Calculated properties

ZrV4Ru5 [P4/mmm], (110)-oriented surface, 8.4 Å film
functional: optB88-vdW
remark: doubtful: it includes the strain energy of another functional's geometry
surface energy: 2.56 J/m2

Ba2NH [P-3m1], (11-20) surface, 3.9 Å film
functional: SCAN
remark: doubtful: it includes the strain energy of another functional's geometry
surface energy: 0.36 J/m2

CsInBr2 [C2/c], (001)-oriented surface, 6.7 Å film
functional: PET-OMAD-S (machine-learned potential)
surface energy: 0.05 J/m2

Ba2PtPd [P2_1/m], (010)-oriented surface, 9.2 Å film
functional: DFT (LDA)
remark: doubtful: it includes the strain energy of another functional's geometry
surface energy: 0.77 J/m2

WCr [Pm-3m], (110)-oriented surface, 4.2 Å film
functional: DFT (r2SCAN)
surface energy: 3.39 J/m2

La2FeAlO6 [I4/m], (100)-oriented surface, 8.1 Å film
functional: hybrid DFT (HSE06)
remark: not the ground state
surface energy: 1.09 J/m2

Pt4PdZn5 [P4/mmm], (110)-oriented surface, 8.0 Å film
functional: r2SCAN+SOC
remark: doubtful: it includes the strain energy of another functional's geometry
surface energy: 1.77 J/m2

Pb3Sn2S4Se [I4mm], (100)-oriented surface, 4.2 Å film
functional: DFT (r2SCAN)
surface energy: 0.16 J/m2

Pt3Ag [R-3m], (11-20)-oriented surface, 5.5 Å film
functional: HISS
remark: doubtful: it includes the strain energy of another functional's geometry
surface energy: 1.92 J/m2

AgCdAlTe3 [Cm], (010)-oriented surface, 8.9 Å film
functional: r2SCAN+D4
surface energy: 0.35 J/m2

NiCu5Al4 [Cm], (010)-oriented surface, 4.1 Å film
functional: hybrid DFT (HSE06)
remark: doubtful: it includes the strain energy of another functional's geometry
surface energy: 1.38 J/m2

BaSr4O5 [C2/m], (010) surface, 3.7 Å film
functional: hybrid DFT (HSE06)
surface energy: 0.81 J/m2

KNaGe2As2 [P3m1], (11-20)-oriented surface, 3.8 Å film
functional: hybrid DFT (HSE06)
surface energy: 0.37 J/m2

Au3In3BiSb2 [P3m1], (11-20)-oriented surface, 9.3 Å film
functional: DFT (r2SCAN)
remark: doubtful: it includes the strain energy of another functional's geometry
surface energy: 0.41 J/m2

TaWN [P4/nmm], (100)-oriented surface, 9.2 Å film
functional: rev-vdW-DF2
remark: doubtful: it includes the strain energy of another functional's geometry
surface energy: 3.76 J/m2

HfCrAl4 [Pmma], (001)-oriented surface, 19.7 Å film
functional: MACE-MPA-0 (machine-learned potential)
surface energy: 1.23 J/m2

V2Co2Au [P4/mbm], (100) surface, 10.2 Å film
functional: DFT (r2SCAN)
remark: doubtful: it includes the strain energy of another functional's geometry
surface energy: 2.57 J/m2

Ba2PbF6 [Immm], (100) surface, 6.4 Å film
functional: DFT (PBEsol)
surface energy: 0.42 J/m2

LaPtInGa2 [P4/nmm], (100)-oriented surface, 6.6 Å film
functional: DFT (PBEsol)
surface energy: 1.12 J/m2

Sn2Si5C [Cm], (010)-oriented surface, 9.6 Å film
functional: DFT (r2SCAN)
surface energy: 1.23 J/m2

MgY2Ag [P4/mmm], (110)-oriented surface, 7.8 Å film
functional: PET-OMat-S (machine-learned potential)
surface energy: 0.88 J/m2

MnGaGe [I4/mmm], (100)-oriented surface, 7.8 Å film
functional: HSE12s
remark: doubtful: it includes the strain energy of another functional's geometry
surface energy: 0.62 J/m2

ordered Bi2Se0.5Te2.5 [C2/m], (010)-oriented surface, 4.3 Å film
functional: DFT (LDA)
remark: doubtful: it includes the strain energy of another functional's geometry
surface energy: 0.39 J/m2

YNbN2 [P6_3/mmc], (11-20)-oriented surface, 6.3 Å film
functional: hybrid DFT (HSE06)
remark: doubtful: it includes the strain energy of another functional's geometry
surface energy: 2.41 J/m2